Computed values

At the rev-vdW-DF2 level, an adsorbed titanium cluster of 6 atoms on clean MgO(100) (lowest-energy geometry found, no chemical reaction with the support) (remark: the same calculation in r2SCAN+rVV10 missed its lab check) shows a binding energy per atom relative to isolated adatoms (positive = bound) of 1.79 eV, a single-atom removal energy, referenced to an isolated adatom on the surface of 2.09 eV, an energy per atom relative to the bulk metal of 1.81 eV, a cluster binding energy per atom with respect to atoms in vacuum (> 0 if bound) of 3.57 eV, an energy required to break up into separate 4- and 2-atom clusters on the surface of 2.77 eV and an energy required to break up into separate 3- and 3-atom clusters on the surface of 3.67 eV.
According to RPBE, Pt_6/β-Mo$_2$N(001) (bare surface) (lowest-energy geometry found, no chemical reaction with the support) (remark: the same calculation in r2SCAN+rVV10 missed its lab check; a cluster changed between flat and heaped in this method) has a binding energy per atom relative to isolated adatoms (positive = bound) of -0.14 eV, a single-atom removal energy, referenced to an isolated adatom on the surface of -0.31 eV, an energy per atom relative to the bulk metal of -0.16 eV and a cluster binding energy per atom with respect to atoms in vacuum (> 0 if bound) of 4.99 eV.
At the rev-vdW-DF2 level, a 2-atom Ru cluster on 4H-SiC(0001), with one H on each top Si atom (lowest form found, including any reaction with the surface) (remark: the same calculation in r2SCAN+rVV10 missed its lab check; it reacts with the surface, and a lower structure may well be missing) shows a binding energy per atom relative to isolated adatoms (positive = bound) of 1.42 eV, an energy per atom relative to the bulk metal of 2.47 eV and a cluster binding energy per atom with respect to atoms in vacuum (> 0 if bound) of 4.69 eV.
According to GGA-PBEsol, a 5-atom Ir cluster on Cu(111) (lowest form found, unreacted with the surface) (remark: the same calculation in r2SCAN+rVV10 missed its lab check; a larger cell may hold a lower, longer shape) has a binding energy per atom relative to isolated adatoms (positive = bound) of 1.58 eV, a single-atom removal energy, referenced to an isolated adatom on the surface of 1.95 eV, an energy per atom relative to the bulk metal of 1.89 eV, a cluster binding energy per atom with respect to atoms in vacuum (> 0 if bound) of 6.48 eV and an energy required to break up into separate 3- and 2-atom clusters on the surface of 2.90 eV.
At the RPBE level, W_2/θ-TaN(0001)-Ta (clean surface, Ta-terminated) (lowest-energy geometry found, no chemical reaction with the support) (remark: the same calculation in r2SCAN+rVV10 missed its lab check) shows a binding energy per atom relative to isolated adatoms (positive = bound) of 0.41 eV, a single-atom removal energy, referenced to an isolated adatom on the surface of 0.83 eV, an energy per atom relative to the bulk metal of 1.25 eV and a cluster binding energy per atom with respect to atoms in vacuum (> 0 if bound) of 6.41 eV.
At the r2SCAN+rVV10 level, Au_3 on TiN(111) with the next N plane completely substituted by NH groups (lowest-energy geometry found, no chemical reaction with the support) (remark: this method missed its lab check; an idealized termination) shows a binding energy per atom relative to isolated adatoms (positive = bound) of 0.59 eV, a single-atom removal energy, referenced to an isolated adatom on the surface of 1.12 eV, an energy per atom relative to the bulk metal of 1.52 eV and a cluster binding energy per atom with respect to atoms in vacuum (> 0 if bound) of 2.30 eV.
According to GGA-PBEsol, the clean m-ZrO$_2$(-111) surface with an adsorbed Ru_2 cluster (lowest-energy geometry found, no chemical reaction with the support) (remark: the same calculation in r2SCAN+rVV10 missed its lab check; rests on an intact structure that is metastable against reacting with the surface) has a binding energy per atom relative to isolated adatoms (positive = bound) of 0.66 eV and a single-atom removal energy, referenced to an isolated adatom on the surface of 1.32 eV.
At the GGA-PBEsol level, a supported Re_5 cluster on a graphene sheet (lowest-energy geometry found, no chemical reaction with the support) (remark: the same calculation in r2SCAN+rVV10 missed its lab check) shows a binding energy per atom relative to isolated adatoms (positive = bound) of 4.83 eV, a single-atom removal energy, referenced to an isolated adatom on the surface of 6.26 eV, an energy per atom relative to the bulk metal of 3.87 eV, a cluster binding energy per atom with respect to atoms in vacuum (> 0 if bound) of 4.92 eV and an energy required to break up into separate 3- and 2-atom clusters on the surface of 5.82 eV.
At the GGA-PBEsol level, an adsorbed gold cluster of 2 atoms on clean TaC(100) (lowest-energy geometry found, no chemical reaction with the support) (remark: the same calculation in r2SCAN+rVV10 missed its lab check) shows a binding energy per atom relative to isolated adatoms (positive = bound) of 0.10 eV, a single-atom removal energy, referenced to an isolated adatom on the surface of 0.19 eV, an energy per atom relative to the bulk metal of 0.81 eV and a cluster binding energy per atom with respect to atoms in vacuum (> 0 if bound) of 2.92 eV.
At the rev-vdW-DF2 level, Cu_5 adsorbed on pristine rutile TiO$_2$(110) (lowest-energy geometry found, no chemical reaction with the support) (remark: the same calculation in r2SCAN+rVV10 missed its lab check; depends on the slab's thickness) shows a binding energy per atom relative to isolated adatoms (positive = bound) of 0.67 eV, an energy per atom relative to the bulk metal of 1.10 eV, a cluster binding energy per atom with respect to atoms in vacuum (> 0 if bound) of 2.50 eV and an energy required to break up into separate 3- and 2-atom clusters on the surface of 1.20 eV.
According to GGA-PBEsol, the clean α-Al$_2$O$_3$(0001) surface with an adsorbed Re_4 cluster (lowest-energy geometry found, no chemical reaction with the support) (remark: the same calculation in r2SCAN+rVV10 missed its lab check) has a binding energy per atom relative to isolated adatoms (positive = bound) of 3.78 eV, a single-atom removal energy, referenced to an isolated adatom on the surface of 5.17 eV, an energy per atom relative to the bulk metal of 3.52 eV, a cluster binding energy per atom with respect to atoms in vacuum (> 0 if bound) of 5.27 eV and an energy required to break up into separate 2- and 2-atom clusters on the surface of 4.26 eV.
At the r2SCAN+rVV10 level, Cu6/Al(111) (lowest-energy geometry found, no chemical reaction with the support) (remark: this method missed its lab check) shows a binding energy per atom relative to isolated adatoms (positive = bound) of 0.58 eV, a single-atom removal energy, referenced to an isolated adatom on the surface of 0.78 eV, an energy per atom relative to the bulk metal of 0.48 eV, a cluster binding energy per atom with respect to atoms in vacuum (> 0 if bound) of 3.66 eV, an energy required to break up into separate 4- and 2-atom clusters on the surface of 1.05 eV and an energy required to break up into separate 3- and 3-atom clusters on the surface of 0.91 eV.
At the rev-vdW-DF2 level, a cluster of 5 W atoms on a 1L h-BN sheet (lowest-energy geometry found, no chemical reaction with the support) (remark: the same calculation in r2SCAN+rVV10 missed its lab check) shows a binding energy per atom relative to isolated adatoms (positive = bound) of 4.57 eV, a single-atom removal energy, referenced to an isolated adatom on the surface of 6.60 eV, an energy per atom relative to the bulk metal of 3.81 eV, a cluster binding energy per atom with respect to atoms in vacuum (> 0 if bound) of 4.92 eV and an energy required to break up into separate 3- and 2-atom clusters on the surface of 6.80 eV.
According to r2SCAN+rVV10, a 3-atom ruthenium cluster supported on β-Si$_3$N$_4$(10-10) bearing 4.5 NH$_2$ and 4.5 NH per square nanometre (lowest-energy geometry found, no chemical reaction with the support) (remark: this method missed its lab check; may include a change of the surface itself; rests on an intact structure that is metastable against reacting with the surface) has a binding energy per atom relative to isolated adatoms (positive = bound) of 1.66 eV, a single-atom removal energy, referenced to an isolated adatom on the surface of 2.76 eV, an energy per atom relative to the bulk metal of 3.54 eV and a cluster binding energy per atom with respect to atoms in vacuum (> 0 if bound) of 3.13 eV.
According to HSE06+D3(BJ)//r2SCAN+rVV10, Mo2 supported on Si(100)-2×1 saturated with NH$_2$ and H (one of each per dimer, all NH$_2$ on the same side of the row) (minimum-energy geometry found, adsorbate–surface reaction allowed) (remark: the same calculation in r2SCAN+rVV10 missed its lab check; may include a change of the surface itself; an atom lies within the surface; includes the cost of raising sunken adatoms to the surface; it reacts with the surface, and a lower structure may well be missing) has a binding energy per atom relative to isolated adatoms (positive = bound) of 0.49 eV.
According to r2SCAN+rVV10, a 3-atom Rh cluster on α-cristobalite SiO2(101) with 4.9 F per nm² (lowest form found, unreacted with the surface) (remark: this method missed its lab check; an atom lies within the surface; rests on an intact structure that is metastable against reacting with the surface; the flat form isn't level) has a binding energy per atom relative to isolated adatoms (positive = bound) of 1.33 eV and a single-atom removal energy, referenced to an isolated adatom on the surface of 2.68 eV.
According to r2SCAN+rVV10, a 3-atom Co cluster on Ru(0001) (lowest form found, unreacted with the surface) (remark: this method missed its lab check) has a binding energy per atom relative to isolated adatoms (positive = bound) of 0.26 eV, a single-atom removal energy, referenced to an isolated adatom on the surface of 0.57 eV and a cluster binding energy per atom with respect to atoms in vacuum (> 0 if bound) of 4.29 eV.
At the GGA-PBEsol level, a 2-atom Au cluster on bare ZrN(100) (lowest form found, unreacted with the surface) (remark: the same calculation in r2SCAN+rVV10 missed its lab check) shows a binding energy per atom relative to isolated adatoms (positive = bound) of 0.04 eV, a single-atom removal energy, referenced to an isolated adatom on the surface of 0.07 eV, an energy per atom relative to the bulk metal of 0.47 eV and a cluster binding energy per atom with respect to atoms in vacuum (> 0 if bound) of 3.27 eV.
At the GGA-PBEsol level, Ir_3 on single-layer MoTe$_2$ (lowest-energy geometry found, no chemical reaction with the support) (remark: the same calculation in r2SCAN+rVV10 missed its lab check; rests on an intact structure that is metastable against reacting with the surface) shows a binding energy per atom relative to isolated adatoms (positive = bound) of 0.81 eV, a single-atom removal energy, referenced to an isolated adatom on the surface of 1.95 eV, an energy per atom relative to the bulk metal of 3.30 eV and a cluster binding energy per atom with respect to atoms in vacuum (> 0 if bound) of 5.07 eV.
According to RPBE, a 3-atom Cu cluster on Ti(0001) (lowest form found, unreacted with the surface) (remark: the same calculation in r2SCAN+rVV10 missed its lab check; the slab's magnetism may be an artefact) has a binding energy per atom relative to isolated adatoms (positive = bound) of 0.14 eV, a single-atom removal energy, referenced to an isolated adatom on the surface of 0.17 eV, an energy per atom relative to the bulk metal of -0.14 eV and a cluster binding energy per atom with respect to atoms in vacuum (> 0 if bound) of 3.17 eV.
At the rev-vdW-DF2 level, a 4-atom Nb cluster on monolayer MoS2 (lowest form found, unreacted with the surface) (remark: the same calculation in r2SCAN+rVV10 missed its lab check; rests on an intact structure that is metastable against reacting with the surface) shows a binding energy per atom relative to isolated adatoms (positive = bound) of 2.02 eV, a single-atom removal energy, referenced to an isolated adatom on the surface of 2.69 eV, an energy per atom relative to the bulk metal of 2.38 eV and an energy required to break up into separate 2- and 2-atom clusters on the surface of 3.08 eV.
At the r2SCAN+rVV10 level, Ag_4 on single-layer WS$_2$ (lowest-energy geometry found, no chemical reaction with the support) (remark: this method missed its lab check) shows a binding energy per atom relative to isolated adatoms (positive = bound) of 0.95 eV, a single-atom removal energy, referenced to an isolated adatom on the surface of 1.47 eV, an energy per atom relative to the bulk metal of 1.52 eV, a cluster binding energy per atom with respect to atoms in vacuum (> 0 if bound) of 1.66 eV and an energy required to break up into separate 2- and 2-atom clusters on the surface of 1.44 eV.
According to HSE06+D3(BJ)//r2SCAN+rVV10, the clean m-HfO$_2$(-111) surface with an adsorbed Al_2 cluster (lowest-energy geometry found, no chemical reaction with the support) (remark: the same calculation in r2SCAN+rVV10 missed its lab check; rests on an intact structure that is metastable against reacting with the surface) has a binding energy per atom relative to isolated adatoms (positive = bound) of 0.15 eV and a single-atom removal energy, referenced to an isolated adatom on the surface of 0.30 eV.
At the GGA-PBEsol level, an adsorbed cobalt cluster of 2 atoms on clean InP(110) (minimum-energy geometry found, adsorbate–surface reaction allowed) (remark: the same calculation in r2SCAN+rVV10 missed its lab check; an atom lies within the surface; it reacts with the surface, and a lower structure may well be missing) shows a binding energy per atom relative to isolated adatoms (positive = bound) of 1.12 eV, an energy per atom relative to the bulk metal of 0.77 eV and a cluster binding energy per atom with respect to atoms in vacuum (> 0 if bound) of 5.05 eV.